formula  space group  method  bulk modulus [GPa]
tetragonal Sc3FeRh2 intermetallic  P4/mmm  DFT (PBEsol)  142